First-principles data

Q: What does LDA give for tetragonal TiPd$_2$ in No. 139?
A: The density of states within about 0.4 eV of the Fermi level is 0.668 states/eV per atom.